First-principles data

BeZnSi2C2S2, 2D slab
functional: r2SCAN+D3(BJ)
average DOS within approximately ±0.4 eV of the Fermi level: 0.129 states/eV per atom

MgH4ZnO4 [P2/m], sheet, 1 layer
functional: PBE+D3(BJ)
formation energy: -1.43 eV atom⁻¹